compound & symmetry & case & theory & remark & direction-averaged in-plane stress σip (positive for tension) [GPa] \\
\hline
Ga₃InN₃Sb & Cm, No. 8 & (001) in-plane biaxial strain of +2.4% & AM05 & - & 1.820 \\
PrNi5 & P6/mmm & +0.8% biaxial strain in the (0001) plane & PBEsol & - & 0.002 \\
Pt-Pd-Co compound Pt₅PdCo₆ & Immm, No. 71 & (001) in-plane biaxial strain of +0.8% & PET-OMat-S (machine-learned potential) & - & 1.782 \\
Pd₅PbAs (palladium lead arsenide) & P4/mmm, No. 123 & -2.4% biaxial strain parallel to (001), zero out-of-plane strain & PBEsol & - & -10.13 \\
Co₂HfIn₂Ir₂Zr & P4̄m2, No. 115 & -2.4% biaxial strain parallel to (001), zero out-of-plane strain & LDA & - & -10.87 \\
quaternary Heusler CoCrFeGe & - & (001) in-plane biaxial strain of +0.8% & r²SCAN+rVV10 & - & 1.017 \\
cadmium selenide & P4₂/mnm, No. 136 & (100) in-plane biaxial strain of +4.5% & PBEsol & - & 2.608 \\
Rh-Pt-Ni-Ga compound RhPtNiGa & F4̄3m, No. 216 & (110) in-plane biaxial strain of +0.75% & r2SCAN & - & 1.739 \\
Ba₂HgAs₂ (barium mercury arsenide) & Cmc2₁, No. 36 & -2.4% biaxial strain parallel to (001), zero out-of-plane strain & PBEsol & - & -2.684 \\
TiTaFeCo & F-43m & -3% biaxial strain in the (001) plane, other dimensions held & r2SCAN & - & -14.90 \\
Cd₅Hg₂STe₆ & Cm, No. 8 & +2.4% biaxial strain parallel to (001), zero out-of-plane strain & r2SCAN & - & 2.033 \\
B2 CoFe & - & +4.5% biaxial strain parallel to (110), zero out-of-plane strain & r2SCAN & - & 17.18 \\
Sc₂ZnSb₄ (scandium zinc antimonide) & P4̄m2, No. 115 & +1.6% biaxial strain parallel to (001), zero out-of-plane strain & r2SCAN & - & 2.644 \\
Ba₃IrO₆ (barium iridium oxide) & C2/m, No. 12 & (010) in-plane biaxial strain of +2.4% & r2SCAN & - & 3.208 \\
InSb₂Sn & P4/mmm, No. 123 & (001) in-plane biaxial strain of -1% & PBEsol+D3(BJ)-ATM+SOC & - & -1.935 \\
SrCaPt₄Sb₄ (strontium calcium platinum antimonide) & P4mm, No. 99 & +4.5% biaxial strain parallel to (001), zero out-of-plane strain & OFR2 & - & 7.271 \\
Mo4S3SeTe4 & P3m1 & +1.5% biaxial strain in the (0001) plane & r²SCAN+rVV10 & - & 2.782 \\
TlCuO₂ (thallium copper oxide) & P6₃/mmc, No. 194 & (0001) in-plane biaxial strain of +3% & r2SCAN & - & 3.486 \\
In4PbGe3Te4 & Pm & +2.25% biaxial strain in the (001) plane & r²SCAN+D3(BJ) & - & 1.612 \\
In₂BiSb (indium bismuth antimonide) & P2₁/m, No. 11 & (100) in-plane biaxial strain of -0.75% & PBEsol & - & -0.323 \\
CdPb₅SeTe₅ & P3m1, No. 156 & -2.4% biaxial strain parallel to (0001), zero out-of-plane strain & PBEsol & - & -2.837 \\
Ca2SnO4 & Pbam & +3% biaxial strain in the (100) plane, other dimensions held & r2SCAN & - & 8.330 \\
Cr-Fe-Ir compound CrFeIr₂ & Pmmm, No. 47 & (001) in-plane biaxial strain of +2% & LDA & - & 13.30 \\
dithallium telluride & P3̄m1, No. 164 & (0001) in-plane biaxial strain of +4.5% & PBEsol & doubtful: it relaxed to a cell whose proportions differ from the given one's by over 8% & 1.445 \\
Nb-Mn-Ru compound Nb₅Mn₄Ru & P4/mmm, No. 123 & +3% biaxial strain parallel to (001), zero out-of-plane strain & r2SCAN & - & 14.67 \\
MgCd₃O₄ (magnesium cadmium oxide) & Pmmm, No. 47 & +3% biaxial strain parallel to (001), zero out-of-plane strain & r2SCAN & - & 8.813 \\
Sr2CuPd3P4 & P-4m2 & +3% biaxial strain in the (001) plane & PBEsol & - & 4.044 \\
InSc₃N₄ (indium scandium nitride) & R3m, No. 160 & (0001) in-plane biaxial strain of +3.6% & PBEsol & - & 8.547 \\
Au6CuAl2 & C2/m & +2.4% biaxial strain in the (001) plane & r2SCAN & doubtful & 2.026 \\
Ir-Mn compound IrMn & P4/mmm, No. 123 & +1.5% biaxial strain parallel to (001), zero out-of-plane strain & LDA & - & 9.472 \\
Ge₂SeSnTe₂ & P3̄m1, No. 164 & +3% biaxial strain parallel to (112̄0), zero out-of-plane strain & r2SCAN & - & 3.285 \\
Ba₂LaTaO₆ (barium lanthanum tantalum oxide) & P2₁/c, No. 14 & +2.4% biaxial strain parallel to (010), zero out-of-plane strain & r2SCAN & - & 6.495 \\